DFT results

CuPt3Ta (C2/c)
functional: r²SCAN
reflectance (450 nm): 52 %
reflectance (550 nm): 55 %
reflectance (633 nm): 56 %
reflectance (650 nm): 56 %

F8MgMn3 (Pm-3m)
functional: HSE06
calculated band gap: 5.48 eV

Mg2Pt3Sb3Ta (Cc)
functional: r²SCAN
volume: 20.7 Å³ per atom

NbNi5Zn4 (P4/mmm)
functional: r²SCAN
reflectance (450 nm): 48 %
reflectance (550 nm): 58 %
reflectance (633 nm): 63 %
reflectance (650 nm): 64 %